* AgTlK2F6 (No. 146): the Bethe-Salpeter equation (on r2SCAN's bands) Bethe-Salpeter binding energy E_b of the first singlet exciton 1.795 eV, energy offset ΔE of the lowest optically bright exciton from the lowest singlet state 709 meV, first bright exciton's total oscillator strength 0.13 per nm³, f_osc (first bright exciton, optimal polarization) 0.2 per nm³, singlet–triplet energy gap ΔE_ST 283.6 meV
* MgWO4 (I41/a): r2SCAN ε_∞ 3.99, frequency of the softest optical mode at the Brillouin-zone center 85 cm⁻¹, highest phonon frequency at Γ with the non-analytical term correction 905 cm⁻¹, mean polar phonon frequency 171 cm⁻¹
* Zn2SrN2 (No. 164): r2SCAN, of the electrons alone, at long wavelengths refractive index 2.712, birefringence Δn 0.017
* BaB2C5 (C2): r2SCAN, Reuss's bound at 300 K r2SCAN-calculated K_Reuss at 300 K 99.8 GPa
* Rh2O3(II)-type In2O3: r2SCAN crystallographic density D_x 7.47 g/cm3, formation energy ΔE_cp relative to the most competing phases 39 meV per atom, crystal binding energy relative to isolated atoms 4.48 eV per atom; vs experiment: In2O3 (cubic, Ia-3): density 7.18 g/cm³ (298 K), cohesive energy 2152 kJ/mol (atomization energy at 0 K)
* TaSb2 (No. 12), wavelength: 633, thickness: 10: PBE, from the optical spectrum intraband plasma frequency 1.54 eV
* Sb2O2(SO4) (C2): r2SCAN+D4 calculated energy gap 4.23 eV
* elpasolite CoKCs2F6: r2SCAN+U (remark: the magnetic order is undecided) highest magnetic moment on any atom 3.16 Bohr magnetons, μ_0M_s 0.26 T, energetic preference for ferromagnetism over the lowest-lying alternative ordering 0.0 meV per magnetic atom
* BiPbAu2Ca2 (No. 156): r2SCAN cell volume per atom 26.0 Å^3/atom
* PtNa2H2 (No. 71): r2SCAN total magnetic moment per atom 0.00 μ_B/atom
* PdMgLi (No. 129): r2SCAN spectral bandwidth of optical hyperbolicity 0.00 eV, chroma √(a*² + b*²) 12, lightness L* 89, a* value -2, color coordinate b* 11, lowest principal plasma energy 5.68 eV
* KGeAs (P63mc): HSE06 calculated energy gap 0.92 eV
* LiGeSbTe3 (No. 156), gap: own, wavelength: 589, thickness: 500: r2SCAN+rVV10 calculated offset of the absorption edge above E_g 0.12 eV, calculated Kane energy at the minimum direct band gap 2.28 eV, real part of the complex refractive index at 589 nm 5.17, double refraction for 589 nm light 1.727
* Zn2CdCu2Ca (No. 65): r2SCAN cell volume per atom 17.4 Å^3/atom
* Ga8Mg (No. 139): r2SCAN enthalpy of formation 0.07 eV per atom
* TiK2F6 (No. 164): DD-r2SCANH offset of the lowest direct gap above the band gap computed with DD-r²SCANH 0.00 eV